Computed values

When a (1 1 0)-oriented surface of Ti-Pd compound Ti$_3$Pd$_2$ in P4/mmm, no. 123 (d$_{slab}$ = 8.0 Å) is calculated with r2SCAN meta-GGA (remark: doubtful), the D(E) averaged from about 0.2 eV below to about 0.2 eV above E$_F$ is 0.863 states/eV per atom and the degree of spin polarisation around E$_F$ is 11.25 %.
We ran DFT-LDA on the (101) surface of ThCr2Si2-type LaCo2P2 in I4/mmm (10.6 Å film) and found that its D(E) averaged from about 0.2 eV below to about 0.2 eV above E$_F$ is 0.819 states/eV per atom and its maximum local spin moment is 0.000 μB.
When Cu3Au-type Pt$_3$Sn is calculated with r2SCAN+D3(BJ)-ATM+SOC, the D(E) averaged from about 0.2 eV below to about 0.2 eV above E$_F$ is 0.335 states/eV per atom and the avg. Fermi velocity v$_F$ is 2.590 10⁵ m/s.
We ran vdW-DF3-opt1 on the (110) surface of La3ZnIn2 in P4/mmm (10.6 Å film) and found that its D(E) averaged from about 0.2 eV below to about 0.2 eV above E$_F$ is 0.917 states/eV per atom.
When the scandium aluminum silicide Sc$_2$AlSi$_2$ in P4/mbm, no. 127 is calculated with r2SCAN+rVV10, the D(E) averaged from about 0.2 eV below to about 0.2 eV above E$_F$ is 0.301 states/eV per atom.
We ran r2SCAN+SOC on a (1 0 0)-oriented surface of Cu-In compound Cu$_3$In in I4/mmm, no. 139 (d$_{slab}$ = 9.5 Å) and found that its D(E) averaged from about 0.2 eV below to about 0.2 eV above E$_F$ is 0.330 states/eV per atom.
We ran r2SCAN meta-GGA on a (10-10)-oriented film of Cu-In compound CuIn (~11 Å thick, outermost In replaced by Au) and found that its D(E) averaged from about 0.2 eV below to about 0.2 eV above E$_F$ is 0.378 states/eV per atom.
When the Ca-La-Y-Ag compound CaLaYAg in P4mm, no. 99 is calculated with DFT (PBEsol), the D(E) averaged from about 0.2 eV below to about 0.2 eV above E$_F$ is 1.243 states/eV per atom, the polycrystalline shear modulus in the Voigt-Reuss-Hill approximation is 15.77 GPa, the Young's modulus (Voigt–Reuss–Hill average) is 41.00 GPa, the second-order elastic constant C$_{11}$ is 62.24 GPa, the second-order elastic constant C$_{12}$ is 18.17 GPa and the second-order elastic constant C$_{13}$ is 29.72 GPa.
We ran HSE12s on the scandium platinum selenide Sc$_6$PtSe$_2$ in P-62m, no. 189 and found that its D(E) averaged from about 0.2 eV below to about 0.2 eV above E$_F$ is 0.828 states/eV per atom.
When the Pt-Cu-Al compound PtCu$_2$Al in F-43m, no. 216 is calculated with DFT (PBEsol), the D(E) averaged from about 0.2 eV below to about 0.2 eV above E$_F$ is 0.319 states/eV per atom, the avg. Fermi velocity v$_F$ is 10.09 10⁵ m/s, the second-order elastic constant C$_{11}$ is 175.4 GPa, the second-order elastic constant C$_{12}$ is 187.4 GPa and the second-order elastic constant C$_{44}$ is 97.48 GPa.
We ran HISS on a (1 1 0)-oriented surface of Sc-Hf-Zr compound Sc$_8$Hf$_2$Zr in P-1, no. 2 (d$_{slab}$ = 8.6 Å) and found that its D(E) averaged from about 0.2 eV below to about 0.2 eV above E$_F$ is 1.036 states/eV per atom.
We ran AM05 on a (1 0 0)-oriented surface of strontium palladium silicide SrPd$_2$Si$_2$ in I4/mmm, no. 139 (d$_{slab}$ = 4.3 Å) (remark: doubtful) and found that its D(E) averaged from about 0.2 eV below to about 0.2 eV above E$_F$ is 0.608 states/eV per atom.